Computed values

lone Co adatom on the Ni-alloyed Cu(100) surface, with Ni in 25% of top-layer sites; r²SCAN+rVV10 (remark: this method missed its lab check on metal adatoms; the added element's arrangement is assumed); adsorption energy from the free atom (negative if bound) -3.648 eV
a single Ag adatom on Ag(111) under 1.5% of biaxial compression; RPBE (remark: the same calculation in r2SCAN+rVV10 missed its lab check on metal adatoms); adsorption energy from the free atom (negative if bound) -1.479 eV
lone Mo adatom on the Ga-alloyed Ru(0001) surface, with Ga in 25% of top-layer sites; RPBE (remark: the same calculation in r2SCAN+rVV10 missed its lab check on metal adatoms; the added element's arrangement is assumed); adsorption energy from the free atom (negative if bound) -4.631 eV
Ru/Mo(110) (single adatom); r²SCAN+rVV10 (remark: this method missed its lab check on metal adatoms); adsorption energy from the free atom (negative if bound) -6.214 eV
adsorbed Ru monomer on a pseudomorphic Ag double layer on W(110); PBEsol (remark: the same calculation in r2SCAN+rVV10 missed its lab check on metal adatoms; the adatom is partly embedded, or the surface buckles under it; probably depends on the cell's size; the added element's arrangement is assumed); adsorption energy from the free atom (negative if bound) -3.396 eV
homoepitaxial Rh adatom on Rh(110); r²SCAN+rVV10 (remark: this method missed its lab check on metal adatoms; functionals disagree on its spin; the slab's magnetism may be an artefact); adsorption energy from the free atom (negative if bound) -5.165 eV
isolated Cu adatom on Co(0001) under 3% biaxial tensile strain; r²SCAN+rVV10 (remark: this method missed its lab check on metal adatoms); adsorption energy from the free atom (negative if bound) -3.339 eV
Ni monomer on monolayer WSe2; HSE06+D3(BJ)//r²SCAN+rVV10 (remark: the same calculation in r2SCAN+rVV10 missed its lab check on metal adatoms); adsorption energy from the free atom (negative if bound) -1.924 eV
single Cu adatom on graphene under 3% of biaxial tension; rev-vdW-DF2 (remark: the same calculation in r2SCAN+rVV10 missed its lab check on metal adatoms); adsorption energy from the free atom (negative if bound) -0.508 eV
lone Ru adatom on the Ni-alloyed Ta(110) surface, with Ni in 25% of top-layer sites; RPBE (remark: the same calculation in r2SCAN+rVV10 missed its lab check on metal adatoms; the added element's arrangement is assumed); adsorption energy from the free atom (negative if bound) -6.015 eV
isolated Ir adatom on O-terminated TiN(111) (a full O monolayer in place of the next N layer); RPBE (remark: the same calculation in r2SCAN+rVV10 missed its lab check on metal adatoms; the adatom is metastable, as it's lower once it enters or rearranges the surface; an idealized termination); adsorption energy from the free atom (negative if bound) -1.954 eV
isolated F adatom on clean Ta-terminated θ-TaN(0001); RPBE (remark: not checked against measurements); adsorption energy from the free atom (negative if bound) -5.440 eV